## In-Ga-Zn oxide (amorphous, 4:2:3 metal atomic ratio), In atom (neighbours O at 2.13, 2.17, 2.17, 2.18 and 2.26 Å; H at 2.13 Å; nearest metal In at 2.92 Å; 2.03 Å from the defect) at an O vacancy holding one H (charge 0; as H on metal; the missing O was bonded to 3 In; nearest metals In at 2.0 Å, In at 2.0 Å, In at 2.3 Å, Zn at 2.8 Å and Zn at 3.0 Å)
DFT (r2SCAN) results
remark: not checked against measurements; a learned potential made the glass; it may ionize in a larger cell; this method's Ga and In couplings were 30 to 70% too small in two measured radicals; the isotropic part lacks core polarization; this form is never the stable one in HSE06
isotropic hyperfine constant A_iso of ¹¹⁵In: 145 MHz
¹¹⁵In hyperfine coupling tensor principal component (smallest in magnitude): 133 MHz
intermediate-magnitude principal value of the ¹¹⁵In hyperfine tensor: 136 MHz
principal hyperfine parameter Aii of ¹¹⁵In (largest in magnitude): 167 MHz

## initially bare diamond(100), with symmetric dimers (2×1), then modified (added F: 15.8 per nm²), recoil ejection of F from the surface, outermost F atom with 1 F-C bond to the surface, 5.482 eV recoil along the outward surface normal, 1.01 nm² cell, 0 K, single trajectory
r2SCAN molecular dynamics results
outward z-displacement of F at time 7.74 fs: 0.53 Å
outward z-displacement of F at time 18.48 fs: 1.05 Å
outward z-displacement of F at time 36.38 fs: 1.56 Å
outward z-displacement of F at time 59.78 fs: 2.03 Å
outward z-displacement of F at time 88.37 fs: 2.52 Å

## bond cleavage in N2H4* yielding NH2NH* and H* on the (111) facet of Ir after preadsorption of 1.2 C5H4Et per nm², in-plane cell area 1.61 nm²
r2SCAN+rVV10//rev-vdW-DF2 results
remark: not checked against measurements
reaction energy at infinite separation of the adsorbed species: -0.23 eV

## In-Ga-Zn oxide (amorphous, 3:2:1 metal atomic ratio), O atom (bonded to 3 Ga; 2.68 Å from the defect) at an O vacancy with one H 6.8 Å away (charge +1; as H on metal; the missing O was bonded to 2 In, 1 Ga and 1 Zn; the metals nearest to the vacant site are Zn at 1.9 Å, In at 1.9 Å, Ga at 2.3 Å, In at 2.5 Å and In at 3.4 Å)
HSE06 on r2SCAN geometries results
remark: such values missed their lab check; a learned potential made the glass; includes a lasting rearrangement of the glass
¹⁷O C_Q: 5.64 MHz

## amorphous Ga-Zn oxide (Ga:Zn = 1:5), Ga atom (with a share of the trapped electrons; neighbours O at 1.91, 1.93 and 1.94 Å; nearest metal Zn at 2.54 Å; 1.44 Å from the defect) at an O vacancy with one H 2.1 Å away (charge -1; as H on metal; the missing O was bonded to 1 Ga and 2 Zn; the metals nearest to the vacant site are Ga at 1.4 Å, Zn at 1.7 Å, Zn at 1.7 Å, Zn at 2.9 Å and Ga at 3.2 Å)
DFT (r2SCAN) results
remark: such values missed their lab check; a learned potential made the glass; metals trap two of the electrons, and in HSE06 such forms are almost never as stable as charge +1
⁷¹Ga NMR quadrupolar coupling parameter C_Q: -21.1 MHz
η (EFG): 0.34

## Cl substituting for Si at the coincidence interface of tetragonal MoSi2(110) with bcc Ta(110), preferred site, one solute per 1.06 nm², interface cell of 3:7 surface cells, relative rotation 24.7°, strain applied to Ta 1.4% and -3.1%
DFT (r2SCAN) results
remark: an idealized interface, with no sites tried inside the Ta
distance from the Cl solute to the nearest Ta atom: 2.51 Å
distance from the Cl solute to the nearest Mo atom: 2.53 Å
distance from the Cl solute to the nearest Si atom: 2.62 Å
Bader charge of the chlorine solute: -0.79 e
V_Voronoi of the Cl solute: 15.2 Å³

## the reaction (CH3)3CNH2* → CH3C(CH2)(CH3)NH2* + H* on Mo(110) precovered with 8.0 Cl per nm², 1.12 nm² cell
harmonic transition-state theory on optB88-vdW//rev-vdW-DF2 results
remark: the same calculation in rev-vdW-DF2 missed its lab check on clean surfaces' barriers; the barrier may be too high, as the path starts above the reactants' lowest state; may be too fast, as any rise to the separated fragments isn't counted
decadic logarithm of the reactive sticking coefficient at 300 °C in the absence of blocking by the layer: -14.3

## alpha-quartz SiO2, copper interstitial defect next to tin substituting for silicon, energetically preferred configuration in each charge state
DFT (r2SCAN) results
remark: the supercell may bias an open shell's anisotropy; not checked against measurements
lowest eigenvalue of the elastic dipole tensor in charge state +2, with the Fermi level at the VBM (positive for lattice expansion): -2.5 eV
median eigenvalue of Pij for q = +2 and EF = Ev (positive = lattice expansion): 1.3 eV
highest principal component of the elastic dipole tensor, P_max (charge state +2, Fermi level at the valence band maximum, positive for expansion of the host): 9.8 eV

## Si0.5Ge0.5(100), with OH on each dimer's Si and H on its Ge, on alternate sides of the row, Zn atom (in C2H5Zn; bonded to C, and to O and Ge of the surface) of reacted ZnEt2 (split into C2H5Zn (on Ge and O) and C2H5 (on Si)), coverage 0.82 per nm²
HSE06 ΔSCF on r2SCAN+rVV10 geometries results
remark: not checked against measurements; one random arrangement of the alloy; other products may be lower
core-level Zn 2p3/2 binding-energy shift relative to Zn bonded to 2 C in gaseous ZnEt2: -1.92 eV

## aminated monoclinic-phase HfO2(001) surface with 3.8 nm⁻² bridging NH2 plus 3.8 nm⁻² bridging OH, loss peak (mostly the antisymmetric N-H stretch of NH2 bonded to two Hf) in the infrared difference spectrum (after less before, reacting groups only, field normal to the surface, 20 cm-1 line width) of the step N-H* + HfCl4 → N-HfCl3* + HCl, in-plane cell area of 1.1 nm²
r2SCAN+rVV10 results
remark: such values missed their lab check in r2SCAN+rVV10; the product may have lower forms
ν̃_harm: 3556 cm⁻¹

## H3PO4-mediated Al–P bond scission in the AlP model cluster AlCl2(H2O)-PH2 in water, 3 additional explicit H₂O, etchant at 1 mol L⁻¹, path starting with binding of the new group at the metal center
ωB97M-V/SMD//B3LYP-D4 results
remark: this method missed its lab check; the vibrations don't confirm a saddle; the metal has fewer neighbors than in many solids, so may react far more easily than its film; the metal may hold too few waters; ωB97M-V's barriers on metals are below measured ones
gas-phase electronic contribution to the activation free energy at 25 °C: 1.0 kJ/mol
continuum solvation contribution to the Gibbs energy of activation at 25 °C: 39.7 kJ/mol
zero-point component ΔE_ZPE of the Gibbs activation energy at 25 °C: 0.9 kJ/mol
finite-temperature enthalpy correction to the Gibbs free energy barrier (without ZPVE) at 25 °C: -2.2 kJ/mol
activation entropy term −TΔS‡ at 25 °C: 4.5 kJ/mol

## bare tetragonal SrTiO3(001), SrO-ended, ordered monolayer of the alcohol C4H10O (R-OH → RO* + H*, R = butyl, H* on a surface anion), 4.95 molecules per nm², 3 per cell
optB88-vdW on rev-vdW-DF2 geometries results
remark: this kind of calculation missed its lab check; such changes were mostly too negative
work function shift ΔΦ on coating (vacuum-level step, excluding band bending): 1.86 eV